Relaxed structures from a DFT study of Ge on Si's site next to interstitial O in SiO2 (P3221)

They can include metastable forms and reference structures, such as a clean host or a free molecule. Learned potentials proposed many of the starting structures, and made any amorphous part.

A periodic cell (GeO97Si47), relaxed in HSE06:
145
Lattice="-12.4556 4.3147 0 -2.4911 -12.9442 0 7.4733 4.3147 10.9336" pbc="T T T"
Si -6.157 -10.7 0.006
O -12.056 -6.364 0.038
Si -8.625 -6.398 0.05
Si -11.146 -2.105 0.022
Si -6.181 -2.049 0
Si -8.683 2.299 0.004
O -2.237 -6.133 0.632
O -4.72 -10.476 0.705
O -7.174 -6.101 0.686
O -9.719 -1.855 0.724
O -4.76 -1.816 0.718
O -12.23 2.514 0.698
O -7.259 2.57 0.71
O -4.704 -6.83 1.13
O -7.232 -2.563 1.111
O -12.211 -2.521 1.149
O -2.268 -2.531 1.086
O -9.734 1.787 1.117
O -4.758 1.837 1.12
O -2.227 -11.244 1.201
O -11.891 -5.546 1.214
O -9.59 -6.875 1.257
Si -6.132 -6.57 1.827
Si -1.202 -6.575 1.792
Si -8.642 -2.287 1.839
Si -3.678 -2.273 1.825
Si -11.162 2.053 1.813
Si -6.185 2.104 1.821
Si -3.675 -10.921 1.852
Si -10.925 -6.556 2.088
O -11.652 -7.921 2.518
O -6.621 -7.935 2.53
O -1.675 -7.941 2.494
O 0.811 -3.626 2.519
O -6.665 0.738 2.526
O -9.107 -3.641 2.588
O -4.136 -3.629 2.569
O -1.681 0.678 2.573
O -3.544 -9.741 2.939
O -6.016 -5.418 2.947
O -1.105 -5.398 2.895
O -8.5 -1.104 2.927
O -3.551 -1.108 2.934
O 1.424 -1.095 2.918
O -6.047 3.262 2.938
O -10.699 -5.627 3.37
Si -7.581 -8.597 3.647
Si -2.59 -8.636 3.618
Si -0.143 -4.325 3.615
Si -7.577 0.01 3.638
Si -10.102 4.32 3.631
Si -5.087 -4.323 3.675
Si -2.634 -0.012 3.673
Si -9.902 -4.305 3.822
O -8.501 -7.453 4.323
O -3.512 -7.511 4.302
O -1.053 -3.21 4.335
O -10.959 -3.254 4.419
O -6.038 -3.222 4.367
O -8.525 1.09 4.365
O -3.571 1.102 4.362
O 1.415 1.095 4.351
O -1.656 -9.32 4.742
O 0.778 -5.051 4.721
O -6.624 -0.688 4.736
O -9.164 3.618 4.738
O -4.19 -5.033 4.816
O -1.722 -0.712 4.803
O -4.183 3.628 4.775
O -8.879 -4.854 4.944
Si -3.649 -6.407 5.463
Si 1.301 -6.369 5.476
Si -8.58 -6.345 5.501
Si -1.204 -2.08 5.475
Si -6.17 -2.05 5.468
Si -8.678 2.265 5.459
Si -3.708 2.256 5.481
Si 1.29 2.257 5.464
O -7.142 -6.249 6.195
O -2.231 -6.122 6.172
O -4.744 -1.809 6.174
O 0.212 -1.791 6.186
O -9.732 -1.741 6.154
O -2.296 2.495 6.217
O 2.712 2.499 6.176
O -7.265 2.57 6.169
O -4.666 -6.995 6.568
O 0.253 -6.829 6.609
O -2.263 -2.596 6.576
O -7.252 -2.468 6.589
O 2.706 -2.513 6.572
O -4.792 1.79 6.578
O 0.208 1.817 6.575
O -7.223 6.149 6.556
Si -6.082 -6.752 7.285
Si -1.175 -6.572 7.306
Si -3.677 -2.289 7.284
Si -8.688 -2.235 7.276
Si 1.294 -2.237 7.297
Si -6.213 2.059 7.28
Si -1.199 2.065 7.32
Si 3.806 2.058 7.273
O -6.743 0.684 7.931
O -1.651 -7.934 8.02
O 3.274 -7.914 7.974
O -4.187 -3.64 8
O 0.808 -3.591 8.017
O 3.352 0.689 7.993
O -4.118 4.843 7.98
O -1.634 0.705 8.066
O -5.93 -5.615 8.399
O -1.046 -5.411 8.417
O 3.835 -5.398 8.404
O -3.504 -1.106 8.36
O 1.45 -1.071 8.4
O -6.067 3.164 8.446
O -1.055 3.241 8.416
O 3.919 3.215 8.389
Si 2.369 -8.635 9.098
Si -5.146 -4.387 9.058
Si -0.101 -4.319 9.131
Si -2.595 -0.032 9.137
Si 2.379 0.038 9.106
Si -7.715 0.07 9.06
Si -5.087 4.249 9.125
Si -0.12 4.34 9.131
O -6.328 -3.379 9.534
O 3.821 -3.097 9.71
O 1.428 -7.56 9.842
O -3.556 1.053 9.839
O 1.433 1.165 9.762
O -5.996 5.398 9.795
O -1.049 5.474 9.803
O -1.047 -3.256 9.883
O 0.871 -5.021 10.21
O -6.838 -0.576 10.25
O 5.811 3.598 10.189
O -4.244 -4.964 10.269
O -1.692 -0.748 10.268
O 3.274 -0.618 10.279
O -4.159 3.575 10.254
O 0.783 3.649 10.278
Ge -6.323 -2.142 10.737
Si 3.779 -2.013 10.909
Si 6.287 2.239 10.909

A periodic cell (GeO97Si47, charge -1, net moment 1 μB), relaxed in HSE06:
145
Lattice="-12.4556 4.3147 0 -2.4911 -12.9442 0 7.4733 4.3147 10.9336" pbc="T T T"
Si -8.646 -6.378 0.031
Si -3.661 -6.38 0.002
Si -8.683 2.259 0.022
Si -6.204 -2.131 0.065
O -12.22 2.699 0.605
O -4.733 -10.442 0.68
O -12.202 -6.127 0.692
O -2.246 -6.099 0.702
O -9.714 -1.825 0.681
O -7.259 2.505 0.738
O -7.235 -6.103 0.759
O -4.796 -1.839 0.787
O -2.245 -11.16 1.086
O -9.724 -6.862 1.13
O -4.738 -6.847 1.109
O -7.269 -2.678 1.144
O -12.221 -2.521 1.088
O -2.26 -2.433 1.087
O -4.743 1.836 1.117
O -9.78 1.855 1.12
Si -3.663 -10.89 1.799
Si -11.156 -6.605 1.824
Si -6.137 -6.563 1.849
Si -1.169 -6.541 1.83
Si -8.68 -2.291 1.83
Si -11.247 2.099 1.758
Si -6.161 2.079 1.838
Si -3.655 -2.24 1.857
O 0.576 -3.569 2.278
O -11.671 -7.973 2.501
O -1.665 -7.929 2.498
O -1.66 0.705 2.529
O -6.625 -7.919 2.568
O -9.236 -3.59 2.589
O -4.07 -3.613 2.593
O -6.587 0.714 2.567
O -3.53 -9.722 2.901
O -1.046 -5.408 2.942
O -8.451 -1.085 2.868
O 1.375 -1.117 2.938
O -6.03 3.253 2.939
O -11.031 -5.471 2.952
O -5.95 -5.412 2.96
O -3.537 -1.069 2.961
Si -2.588 -8.625 3.614
Si -7.554 -0.005 3.64
Si -10.122 4.287 3.622
Si -7.592 -8.595 3.665
Si -10.185 -4.306 3.685
Si -5.009 -4.327 3.693
Si -0.054 -4.303 3.652
Si -2.605 0.043 3.66
O 1.481 -4.926 4.051
O -0.958 -2.992 4.143
O -8.538 -7.484 4.345
O -3.538 -7.544 4.335
O -8.479 1.104 4.345
O 1.403 1.082 4.328
O -3.555 1.17 4.318
O -11.222 -3.299 4.355
O -5.971 -3.247 4.401
O -1.668 -9.337 4.728
O -9.175 3.604 4.737
O -9.208 -4.98 4.79
O -4.079 -5.032 4.808
O -6.64 -0.725 4.754
O -1.706 -0.598 4.83
O -4.191 3.661 4.805
O -0.121 -4.963 5.31
Ge 1.174 -6.222 5.434
Si -1.173 -2.024 5.394
Si 1.288 2.244 5.439
Si -3.649 -6.43 5.498
Si -8.691 -6.337 5.473
Si -6.164 -2.073 5.491
Si -8.68 2.25 5.454
Si -3.701 2.281 5.477
O -9.691 -1.665 6.143
O 2.718 2.47 6.135
O -7.266 -6.071 6.175
O -4.757 -1.771 6.214
O 0.208 -1.758 6.19
O -7.276 2.546 6.192
O -2.288 2.518 6.211
O -2.266 -6.294 6.286
O -4.795 -6.881 6.542
O -2.264 -2.57 6.468
O -7.25 -2.529 6.588
O 2.696 -2.532 6.555
O -4.783 1.796 6.57
O 0.218 1.815 6.568
O -7.246 6.109 6.596
O 0.316 -7.001 6.804
Si -6.192 -6.57 7.27
Si -3.637 -2.283 7.254
Si 1.281 -2.256 7.277
Si -8.694 -2.229 7.257
Si -6.198 2.066 7.29
Si -1.192 2.058 7.303
Si 3.772 2.051 7.276
Si -1.135 -6.656 7.388
O 3.234 -7.913 7.926
O -4.127 -3.644 7.965
O 0.81 -3.612 8
O -6.673 0.692 7.982
O -1.636 0.685 8.016
O 3.308 0.687 7.996
O -4.208 5.02 7.975
O -1.629 -7.981 8.169
O -6.01 -5.422 8.386
O -1.071 -5.421 8.444
O 3.941 -5.446 8.435
O -3.454 -1.152 8.392
O 1.443 -1.108 8.403
O -6.055 3.213 8.414
O -1.063 3.203 8.429
O 3.861 3.221 8.378
Si 2.316 -8.607 9.049
Si -5.066 -4.323 9.087
Si -0.116 -4.318 9.112
Si -7.582 -0.015 9.112
Si -2.572 -0.022 9.121
Si 2.381 -0.012 9.112
Si -5.104 4.312 9.113
Si -0.143 4.275 9.204
O 1.398 -7.529 9.815
O -6 -3.213 9.787
O -1.031 -3.207 9.84
O 3.942 -3.23 9.828
O -3.54 1.065 9.808
O 1.45 1.087 9.831
O -6.022 5.406 9.851
O -1.099 5.38 9.877
O 5.769 3.63 10.128
O -4.128 -5.012 10.202
O 0.845 -4.991 10.223
O -6.619 -0.696 10.214
O 3.318 -0.709 10.222
O -4.131 3.594 10.176
O -1.652 -0.695 10.263
O 0.722 3.553 10.358
Si 1.306 -6.363 10.921
Si -6.148 -2.068 10.912
Si -3.671 2.24 10.916
Si 6.283 2.315 10.896

A periodic cell (GeO97Si47, charge -1, net moment 1 μB), relaxed in HSE06:
145
Lattice="-12.4556 4.3147 0 -2.4911 -12.9442 0 7.4733 4.3147 10.9336" pbc="T T T"
Si -13.634 -6.36 -0.001
Si -8.685 -6.363 0.024
Si -6.238 -2.096 0.01
Si -11.217 -2.049 0.038
Si -8.694 2.27 0.029
O -4.76 -10.384 0.72
O -12.216 -6.116 0.718
O -7.278 -6.068 0.749
O -2.313 -6.125 0.724
O -9.784 -1.77 0.714
O -7.258 2.499 0.725
O -12.261 2.57 0.687
O -4.849 -1.821 0.772
O -2.324 -2.476 0.99
O -2.269 -11.125 1.1
O -9.741 -6.915 1.108
O -4.805 -6.866 1.089
O -7.341 -2.62 1.064
O -4.75 1.773 1.059
O -9.78 1.875 1.144
O -12.29 -2.482 1.151
Si -3.685 -10.866 1.822
Si -11.156 -6.629 1.823
Si -6.194 -6.554 1.838
Si -8.726 -2.269 1.825
Si -3.692 -2.267 1.804
Si -6.156 2.021 1.799
Si -11.227 2.088 1.835
Si -1.248 -6.513 1.88
O -11.676 -7.996 2.493
O -4.109 -3.642 2.53
O 0.752 -3.576 2.517
O -6.605 0.654 2.51
O -1.681 0.713 2.52
O -6.709 -7.896 2.559
O -1.681 -7.908 2.578
O -9.288 -3.575 2.561
O -3.543 -9.719 2.946
O -5.992 -5.406 2.945
O -8.456 -1.116 2.908
O -3.518 -1.115 2.916
O -5.988 3.154 2.93
O -10.983 -5.521 2.964
O -1.222 -5.328 2.959
O 1.345 -1.066 2.953
Si -7.555 -0.012 3.631
Si -2.596 -0.012 3.636
Si -10.122 4.308 3.639
Si -7.563 -8.695 3.663
Si -2.618 -8.619 3.674
Si -10.025 -4.447 3.703
Si -0.078 -4.381 3.688
Si -5.051 -4.311 3.654
O -11.294 -1.395 3.681
O -1.096 -3.13 4.195
O -5.983 -3.187 4.334
O -8.494 1.112 4.302
O -3.573 1.056 4.342
O 1.433 1.126 4.345
O -3.571 -7.527 4.375
O -8.543 -7.748 4.504
O -8.849 -5.197 4.516
O -9.177 3.608 4.742
O -4.05 3.577 4.709
O -1.712 -9.325 4.804
O -4.155 -5.005 4.8
O -10.904 -3.683 4.774
O -6.631 -0.679 4.771
O -1.671 -0.658 4.778
O 0.466 -4.638 5.274
Ge 1.304 -6.349 5.372
Si -1.182 -2.079 5.39
Si -8.665 2.246 5.433
Si -8.583 -6.454 5.461
Si -3.641 -6.366 5.493
Si -6.133 -2.045 5.463
Si -3.658 2.212 5.456
Si 1.292 2.255 5.486
O 0.232 -1.805 6.129
O -9.603 -1.624 6.095
O -7.167 -6.199 6.179
O -2.206 -6.126 6.167
O -4.712 -1.768 6.166
O -2.242 2.442 6.177
O -7.248 2.523 6.15
O 2.709 2.497 6.191
O -2.235 -2.529 6.547
O 2.732 -2.542 6.548
O -4.67 -6.829 6.647
O -7.185 -2.525 6.585
O -4.756 1.811 6.565
O 0.242 1.768 6.614
O -7.221 6.233 6.579
O 0.275 -6.881 6.708
Si -8.636 -2.21 7.228
Si 1.305 -2.25 7.238
Si -6.108 -6.592 7.321
Si -1.156 -6.549 7.324
Si -3.639 -2.248 7.272
Si -1.177 2.047 7.318
Si -6.178 2.082 7.27
Si 3.807 2.105 7.294
O -9.177 -3.581 7.889
O -4.148 -3.6 7.99
O 0.852 -3.572 8.032
O -6.648 0.73 8.004
O 3.384 0.73 8.025
O -4.083 4.989 8.036
O -1.697 -7.87 8.084
O -1.655 0.72 8.091
O 1.463 -1.045 8.308
O -6.019 -5.404 8.409
O -1.072 -5.351 8.412
O 3.982 -5.436 8.415
O -3.515 -1.092 8.396
O -6.041 3.264 8.358
O -1.069 3.253 8.379
O 3.903 3.263 8.409
Si 2.383 -8.567 9.045
Si -5.077 -4.298 9.107
Si -0.113 -4.269 9.109
Si -7.569 0.005 9.113
Si 2.391 0.016 9.079
Si -5.097 4.334 9.105
Si -0.153 4.334 9.146
Si -2.634 0.017 9.16
O 1.475 -7.456 9.773
O -6.021 -3.204 9.819
O -1.043 -3.152 9.802
O 3.919 -3.235 9.819
O 1.442 1.106 9.792
O -6.027 5.474 9.753
O -3.605 1.102 9.852
O -1.12 5.397 9.876
O 5.831 3.686 10.149
O -4.136 -4.994 10.216
O 0.802 -4.962 10.247
O -6.616 -0.673 10.226
O 3.274 -0.722 10.209
O -1.739 -0.675 10.308
O -4.228 3.621 10.251
O 0.753 3.596 10.259
Si 1.309 -6.336 10.912
Si 3.758 -2.078 10.93
Si 6.27 2.313 10.872

A periodic cell (GeO97Si47, charge -2), relaxed in HSE06:
145
Lattice="-12.4556 4.3147 0 -2.4911 -12.9442 0 7.4733 4.3147 10.9336" pbc="T T T"
Si -11.161 -2.037 0.007
Si -6.197 -2.05 0.045
Si -8.823 2.285 0.033
Si -6.307 -10.776 0.142
O -3.379 -10.75 0.097
Si -8.685 -6.397 0.05
Ge -13.987 -6.379 0.155
O -12.156 -6.25 0.479
O -7.252 -6.059 0.718
O -2.273 -6.096 0.706
O -9.735 -1.763 0.712
O -5.258 1.666 0.703
O -12.32 2.516 0.732
O -4.79 -1.767 0.763
O -7.577 2.702 0.949
O -2.323 -2.603 1.032
O -9.913 1.64 1.029
O -4.769 -6.826 1.053
O -12.224 -2.438 1.143
O -9.716 -6.831 1.199
O -7.266 -2.52 1.157
O -5.375 -10.716 1.407
Si -3.656 -10.885 1.732
Si -11.249 -6.586 1.728
Si -6.169 -6.564 1.799
Si -1.22 -6.589 1.824
Si -8.706 -2.284 1.837
Si -3.673 -2.244 1.825
Si -11.254 2.019 1.823
Si -6.365 2.043 1.777
O -1.892 -10.997 1.868
O -1.662 -7.97 2.489
O -6.689 -7.902 2.509
O -9.209 -3.669 2.47
O 0.697 -3.643 2.544
O -6.837 0.68 2.505
O -11.668 -7.917 2.551
O -4.151 -3.597 2.556
O -1.424 0.626 2.594
O -3.732 -9.613 2.849
O -11.152 -5.391 2.844
O -5.984 -5.43 2.932
O 1.436 -1.155 2.924
O -3.442 -1.084 2.903
O -5.911 3.093 2.906
O -1.133 -5.459 2.981
O -8.6 -1.185 3.012
Si -7.548 -8.692 3.611
Si -2.645 -8.698 3.554
Si -10.149 -4.385 3.576
Si -2.466 0.006 3.613
Si -10.11 4.294 3.623
Si -0.184 -4.366 3.677
Si -5.066 -4.329 3.656
Si -7.66 -0.054 3.67
O -3.436 -7.512 4.348
O -3.44 1.08 4.334
O -8.56 -7.679 4.362
O -10.997 -3.265 4.37
O -6.037 -3.257 4.36
O -1.106 -3.29 4.433
O -8.596 0.993 4.448
O 1.424 0.945 4.511
O -9.184 -5.14 4.627
O -1.73 -9.431 4.675
O 0.806 -5.063 4.741
O -6.63 -0.727 4.711
O -9.121 3.552 4.674
O -4.08 3.617 4.722
O -4.118 -5.01 4.765
O -1.673 -0.756 4.815
Si -8.694 -6.459 5.405
Si -3.617 2.243 5.42
Si -3.631 -6.384 5.461
Si 1.314 -6.41 5.465
Si -6.171 -2.08 5.455
Si -1.221 -2.113 5.531
Si -8.67 2.241 5.467
Si 1.282 2.223 5.465
O -7.259 -6.172 6.081
O -7.222 2.536 6.107
O 2.714 2.565 6.138
O 0.207 -1.883 6.241
O -9.735 -1.786 6.176
O -4.753 -1.819 6.16
O -2.236 2.519 6.202
O -2.257 -6.083 6.256
O -4.751 -6.857 6.524
O -7.256 -2.532 6.548
O -4.732 1.797 6.503
O 0.236 -6.864 6.575
O -2.291 -2.573 6.647
O 2.736 -2.458 6.63
O -7.265 6.114 6.563
O 0.259 1.847 6.663
Si -6.178 -6.575 7.213
Si -6.15 2.06 7.217
Si -1.154 -6.565 7.331
Si -8.648 -2.22 7.301
Si -3.72 -2.248 7.324
Si -1.178 2.098 7.337
Si 3.774 2.122 7.269
Si 1.313 -2.253 7.35
O -6.656 0.719 7.91
O -1.638 -7.93 8.035
O 3.312 -7.896 7.994
O 3.277 0.776 8.009
O -4.143 5.012 7.955
O -4.241 -3.552 8.094
O 0.9 -3.602 8.119
O -1.638 0.748 8.081
O -6.075 -5.393 8.284
O 3.98 -5.344 8.347
O -3.556 -1.014 8.337
O -6.007 3.219 8.333
O -0.948 -5.426 8.449
O 1.422 -1.045 8.414
O -1.084 3.291 8.423
O 3.918 3.301 8.352
Si 2.383 -8.575 9.118
Si -5.266 -4.269 9.13
Si -7.524 0.035 9.108
Si -2.616 0.007 9.134
Si 2.372 0.042 9.122
Si -5.078 4.309 9.061
Si -0.109 4.352 9.144
Si -0.029 -4.34 9.218
O 3.947 -3.15 9.741
O -6.313 -3.294 9.792
O -6.027 5.388 9.778
O 1.472 -7.504 9.866
O -1.024 -3.27 9.903
O -3.542 1.1 9.86
O 1.426 1.108 9.869
O -0.987 5.489 9.855
O -4.368 -5.029 10.239
O -1.703 -0.752 10.218
O 3.327 -0.658 10.213
O -6.483 -0.504 10.182
O -4.147 3.619 10.18
O 5.765 3.562 10.177
O 0.901 -5.022 10.335
O 0.778 3.605 10.256
Si 3.797 -2.047 10.894
Si 6.238 2.222 10.893

A periodic cell (GeO97Si47), relaxed in DD-r2SCAN (41.7% exact exchange):
145
Lattice="-12.2604 4.2471 0 -2.4521 -12.7414 0 7.3562 4.2471 10.7833" pbc="T T T"
Si -6.047 -10.505 0.008
Si -8.496 -6.274 0.045
O -11.835 -6.232 0.023
Si -10.97 -2.048 0.015
O -7.038 -6.002 0.644
O -2.169 -6.028 0.597
O -11.988 2.473 0.644
O -4.601 -10.306 0.664
O -9.527 -1.829 0.663
O -4.637 -1.78 0.667
O -7.098 2.544 0.655
O -4.601 -6.724 1.135
O -7.075 -2.515 1.125
O -2.184 -2.497 1.103
O -9.531 1.771 1.14
O -4.639 1.807 1.142
O -2.145 -11.046 1.215
O -11.682 -5.438 1.192
O -11.984 -2.471 1.169
O -9.418 -6.765 1.265
Si -3.602 -10.768 1.83
Si -6.036 -6.489 1.794
Si -1.178 -6.489 1.771
Si -8.5 -2.273 1.803
Si -3.607 -2.261 1.795
Si -10.973 2.004 1.786
Si -6.079 2.052 1.791
Si -10.756 -6.461 2.069
O -1.68 -7.851 2.43
O 0.781 -3.605 2.448
O -6.593 0.687 2.441
O -6.548 -7.854 2.451
O -11.499 -7.814 2.454
O -8.989 -3.627 2.507
O -4.097 -3.616 2.488
O -1.668 0.623 2.498
O -3.517 -9.626 2.945
O -5.952 -5.376 2.939
O -1.114 -5.348 2.896
O -8.404 -1.124 2.915
O -3.516 -1.133 2.928
O 1.37 -1.105 2.909
O -5.985 3.171 2.934
O -10.562 -5.559 3.36
Si -7.491 -8.463 3.594
Si -2.584 -8.494 3.577
Si -5.039 -4.256 3.617
Si -0.166 -4.25 3.566
Si -7.495 0.012 3.577
Si -2.616 -0.012 3.619
Si -9.979 4.264 3.582
Si -9.773 -4.232 3.763
O -3.496 -7.352 4.214
O -8.391 -7.301 4.231
O -1.065 -3.111 4.23
O -10.806 -3.156 4.32
O -5.979 -3.134 4.256
O -8.427 1.117 4.257
O -3.539 1.125 4.256
O 1.359 1.127 4.261
O -1.659 -9.123 4.723
O 0.743 -4.92 4.7
O -6.551 -0.634 4.696
O -9.051 3.609 4.708
O -4.138 3.612 4.739
O -4.148 -4.908 4.781
O -1.719 -0.655 4.777
O -8.757 -4.739 4.891
Si -3.581 -6.274 5.39
Si -8.429 -6.22 5.419
Si 1.295 -6.238 5.403
Si -6.066 -1.995 5.379
Si -1.175 -2.023 5.397
Si -3.637 2.243 5.399
Si -8.534 2.255 5.377
Si 1.279 2.253 5.397
O -2.147 -6.014 6.043
O -4.624 -1.785 6.029
O -9.532 -1.704 6.039
O -7.104 2.531 6.035
O -6.978 -6.144 6.058
O 0.255 -1.761 6.06
O -2.213 2.462 6.086
O 2.714 2.472 6.059
O -4.541 -6.864 6.528
O -2.183 -2.56 6.518
O 2.711 -2.474 6.517
O -7.092 -2.43 6.528
O -4.672 1.757 6.518
O 0.252 1.79 6.532
O -7.062 6.06 6.502
O 0.297 -6.719 6.555
Si -5.979 -6.659 7.183
Si -1.145 -6.488 7.201
Si -3.615 -2.278 7.169
Si -8.535 -2.221 7.177
Si 1.285 -2.224 7.194
Si -6.105 2.008 7.169
Si -1.173 2.013 7.219
Si 3.76 2.009 7.173
O 3.205 -7.831 7.825
O -4.159 -3.625 7.84
O -6.665 0.641 7.779
O 3.277 0.639 7.842
O -4.079 4.733 7.826
O -1.655 -7.848 7.863
O 0.771 -3.576 7.868
O -1.642 0.656 7.917
O -5.893 -5.555 8.322
O -1.056 -5.367 8.34
O 3.76 -5.355 8.329
O -3.49 -1.125 8.263
O 1.398 -1.091 8.318
O 3.836 3.126 8.316
O -1.074 3.156 8.338
O -6 3.083 8.351
Si -5.103 -4.319 8.929
Si -7.612 0.069 8.933
Si 2.308 -8.495 8.974
Si -0.129 -4.249 9.006
Si -2.597 -0.032 9.005
Si 2.317 0.037 8.976
Si -5.036 4.187 8.989
Si -0.145 4.273 9
O -6.244 -3.284 9.393
O 3.743 -3.02 9.551
O 1.389 1.181 9.594
O -5.93 5.355 9.613
O -1.057 5.422 9.636
O 1.384 -7.393 9.667
O -1.067 -3.164 9.706
O -3.546 1.072 9.665
O -4.202 -4.853 10.143
O 0.833 -4.894 10.111
O -6.727 -0.529 10.124
O -4.12 3.562 10.138
O 5.701 3.589 10.09
O -1.704 -0.695 10.158
O 3.207 -0.574 10.161
O 0.758 3.631 10.158
Ge -6.203 -2.077 10.598
Si 3.728 -1.962 10.757
Si 6.203 2.226 10.754
Si 1.287 2.255 10.777
Si -1.178 6.536 10.782

A periodic cell (GeO97Si47, charge -1, net moment 1 μB), relaxed in DD-r2SCAN (41.7% exact exchange):
145
Lattice="-12.2604 4.2471 0 -2.4521 -12.7414 0 7.3562 4.2471 10.7833" pbc="T T T"
Si -8.5 -6.254 0.023
Si -3.59 -6.249 0
Si -8.543 2.24 0.014
Si -6.097 -2.072 0.055
O -4.618 -10.28 0.63
O -11.969 -6.033 0.638
O -9.519 -1.781 0.638
O -11.989 2.672 0.554
O -7.073 -6.01 0.699
O -2.164 -5.991 0.656
O -4.679 -1.803 0.733
O -7.111 2.463 0.69
O -2.168 -10.99 1.104
O -9.527 -6.749 1.147
O -4.614 -6.74 1.13
O -7.115 -2.646 1.148
O -11.983 -2.478 1.104
O -2.183 -2.389 1.105
O -9.597 1.8 1.124
O -4.627 1.802 1.133
Si -11.069 2.045 1.719
Si -3.598 -10.745 1.772
Si -10.973 -6.524 1.792
Si -6.031 -6.486 1.817
Si -1.137 -6.457 1.803
Si -8.534 -2.285 1.798
Si -3.59 -2.227 1.829
Si -6.057 2.018 1.808
O 0.513 -3.536 2.191
O -11.507 -7.893 2.421
O -1.661 -7.843 2.42
O -6.548 -7.841 2.485
O -9.127 -3.588 2.492
O -4.034 -3.602 2.513
O -6.507 0.649 2.485
O -1.662 0.65 2.458
O -3.503 -9.61 2.892
O -10.902 -5.427 2.945
O -1.048 -5.366 2.945
O -8.333 -1.131 2.879
O 1.335 -1.143 2.921
O -5.966 3.156 2.933
O -5.891 -5.37 2.953
O -3.512 -1.096 2.96
Si -7.501 -8.466 3.607
Si -2.576 -8.489 3.557
Si -4.963 -4.261 3.637
Si -10.062 -4.242 3.622
Si -0.075 -4.227 3.592
Si -7.458 -0.011 3.59
Si -2.59 0.035 3.61
Si -9.987 4.217 3.563
O 1.473 -4.806 3.969
O -0.976 -2.924 4.06
O -3.511 -7.384 4.23
O -8.429 -7.333 4.245
O -8.367 1.127 4.238
O 1.356 1.103 4.22
O -3.523 1.179 4.232
O -11.069 -3.202 4.252
O -5.908 -3.153 4.295
O -1.667 -9.15 4.695
O -9.092 -4.864 4.744
O -6.551 -0.663 4.733
O -9.055 3.587 4.703
O -4.046 -4.914 4.776
O -1.694 -0.562 4.79
O -4.144 3.638 4.764
O -0.083 -4.835 5.248
Si -1.139 -1.977 5.321
Si -3.586 -6.31 5.417
Si -8.544 -6.213 5.387
Ge 1.174 -6.097 5.351
Si -6.052 -2.017 5.414
Si -8.526 2.236 5.372
Si 1.282 2.229 5.355
Si -3.626 2.267 5.4
O -7.108 -5.964 6.041
O -9.495 -1.642 6.018
O 2.724 2.431 6.002
O -4.629 -1.749 6.086
O 0.263 -1.732 6.058
O -7.107 2.508 6.06
O -2.198 2.486 6.078
O -2.192 -6.2 6.159
O -2.172 -2.531 6.426
O -4.682 -6.784 6.484
O -7.091 -2.487 6.534
O 2.709 -2.496 6.5
O -4.654 1.774 6.524
O 0.267 1.778 6.507
O -7.085 6.017 6.535
O 0.351 -6.877 6.715
Si -6.091 -6.489 7.161
Si -3.565 -2.273 7.158
Si -8.546 -2.211 7.153
Si 1.281 -2.243 7.174
Si -6.087 2.013 7.188
Si -1.156 2.001 7.194
Si 3.727 2.001 7.167
Si -1.102 -6.575 7.277
O 3.164 -7.824 7.778
O -4.086 -3.631 7.82
O -6.59 0.64 7.83
O 3.242 0.637 7.843
O -4.182 4.901 7.814
O 0.785 -3.593 7.86
O -1.636 0.63 7.857
O -1.611 -7.908 8.008
O -5.948 -5.378 8.303
O 3.844 -5.389 8.347
O -3.43 -1.174 8.317
O 1.4 -1.125 8.318
O -5.996 3.123 8.337
O -1.067 3.107 8.345
O 3.774 3.139 8.286
O -1.071 -5.377 8.357
Si 2.246 -8.463 8.916
Si -5.021 -4.256 8.959
Si -0.141 -4.246 8.984
Si -7.493 -0.01 8.981
Si -2.559 -0.02 8.99
Si 2.32 -0.005 8.981
Si -5.059 4.249 8.982
Si -0.161 4.208 9.068
O 1.34 -7.358 9.63
O -5.941 -3.122 9.607
O 3.858 -3.127 9.649
O -3.505 1.094 9.634
O 1.402 1.122 9.642
O -1.051 -3.115 9.657
O -1.1 5.344 9.681
O -5.96 5.37 9.67
O 5.643 3.628 10.028
O -4.099 -4.89 10.102
O 0.801 -4.863 10.126
O -6.548 -0.644 10.106
O 3.239 -0.646 10.122
O -4.088 3.587 10.063
O -1.645 -0.638 10.152
O 0.685 3.544 10.253
Si 6.19 2.312 10.741
Si 1.292 -6.238 10.768
Si -6.046 -2.014 10.756
Si -3.6 2.235 10.761
